{"formula": "Ca5Se6Sr", "sg": "C2/m", "xc": "HSE06 hybrid DFT", "calculated least direct gap [eV]": 3.67, "calculated band gap with spin-orbit coupling [eV]": 2.83, "calculated least direct gap with spin-orbit coupling [eV]": 3.58}